DFT results

C1 N4 Si2 (Aea2), Sn_C defect, each chemical potential set to the energy per atom of the pure element | r²SCAN with HSE06 band edges (remark: not converged with the cell's size; not checked against measurements) | formation energy with the Fermi level at midgap 4.19 eV | defect charge state q (EF at midgap) -1 e
ordered Hf₀.₅Zr₀.₅O₂ (Cmmm), Mn_Zr defect, each chemical potential set to the energy per atom of the pure element | HSE06 (remark: a hybrid suits this metal reservoir poorly; not checked against measurements) | formation energy with the Fermi level at midgap 5.35 eV | defect charge state q (EF at midgap) -1 e | defect formation energy ΔHD,q (q = +3, EF = EV) 5.46 eV | defect formation energy ΔHD,q (q = +2, EF = EV) 5.54 eV | defect formation energy ΔHD,q (q = +1, EF = EV) 5.67 eV | defect formation energy ΔHD,q (q = 0, EF = EV) 6.16 eV